{"compound": "Zn2P2O7", "space_group": "P21/c", "method": "r2SCAN0", "theoretical electronic band gap [eV]": 7.2}
{"compound": "Ta2W3", "space_group": "I4/mmm", "method": "PBEsol", "theoretical electronic band gap [eV]": 0.0}
{"compound": "MgGaBSe2STe", "space_group": "P1", "method": "PBEsol", "theoretical electronic band gap [eV]": 2.0}
{"compound": "TiIrSi", "space_group": "P-62m", "method": "PBEsol+DMFT", "theoretical electronic band gap [eV]": 0.0}